r²SCAN predicts that Sr2Ag6Ga3 in R-3c has a PDOS(E$_{F}$) of strontium 4d orbitals per eV per atom of Sr of 0.37, a PDOS(E$_{F}$) of silver 4d orbitals per eV per atom of Ag of 0.028, a PDOS(E$_{F}$) of gallium 4s orbitals per eV per atom of Ga of 0.034 and a PDOS(E$_{F}$) of gallium 4p orbitals per eV per atom of Ga of 0.33.

r²SCAN predicts that Sc$_{2}$CrC$_{3}$ in Pbam has a worst-axis ρ$_{0λ}$ of 46.9 ×10⁻¹⁶ Ω m² and a degree of spin polarization of the current of 8 %.